Compound, Symmetry, System, Functional, Remark, Result
Zr6AgAu, "Pm-3, #200", in the unit cell of Ti6AgAu, SG4, -, D(E) averaged from about 0.2 eV below to about 0.2 eV above EF 1.028 states/eV per atom
Ag4Cu3Al, I4/mmm, -, PET-OMAD-S (machine-learned potential), -, isotropic shear modulus μ (Hill approximation) 40.75 GPa; Young's modulus (Voigt–Reuss–Hill average) 110.2 GPa; elastic stiffness c11 161.9 GPa; elastic stiffness c12 101.5 GPa; elastic stiffness c13 112.2 GPa; elastic stiffness c33 142.8 GPa
Sc2Ni6B, "Fm-3m, #225", -, rMS-RPBEl, doubtful: it includes the strain energy of another functional's geometry, formation energy -0.47 eV per atom
WAl5, "R32, #155", -, MACE-MPA-0 (machine-learned potential), -, formation energy -0.16 eV per atom
BaCuTiH6, "F-43m, #216", -, GGA-PBEsol, -, volume per atom 12.1 Å3/atom
TiNbNi2Zn2, "P-3m1, #164", "(0001) biaxial strain, ε = -1.5%", r²SCAN, -, (0001) out-of-plane strain 1.005 %
SrMgO4, "C2, #5", -, mBJ, -, "calculated direct gap Eg,dir 5.718 eV"
LiIBr2, "R-3m, #166", -, PBE0-1/3+SOC, -, calculated energy band gap 2.90 eV
PbTeWO6, "P3, #143", -, PET-OMat-S (machine-learned potential), -, volume per atom 16.1 Å3/atom
CdGd3O, "R-3m, #166", -, SevenNet-0 (machine-learned potential), -, formation energy -1.33 eV per atom
SrAuS2, "R-3m, #166", -, HSE, without LO-TO splitting, highest-frequency Γ mode without LO–TO splitting 384 cm⁻¹
Ta7Mo, "I4/mmm, #139", "(001) biaxial strain, ε = +0.5%", r²SCAN, -, volume per atom 17.8 Å3/atom